We ran rev-vdW-DF2 on decomposition of adsorbed W(C₂H₄)Cl₄ to adsorbed WCl₄ and adsorbed C₂H₄ on the W(110) surface (remark: this method puts whole depositions too far uphill) and found that its reaction energy for separately adsorbed reactants and products is -0.44 eV.
When the band of the antisymmetric N-H stretch of NH2 bonded to Si (4 modes per cell) on fully passivated Si(100)-2×1 with one NH₂ on each dimer atom along one side of the row and one H on each along the other (supercell cross-section 1.2 nm²) is calculated with r2SCAN+rVV10, the d_avg of the bonds involved in the stretching mode is 1.013 angstrom and the Cartesian harmonic force constant k coupling the two atoms along their bond is 41.3 eV/Å².